ScNi2B2 (C2/c)
functional: r2SCAN meta-GGA
avg. NN distance at the Sc site (18 neighbors): 2.862 angstrom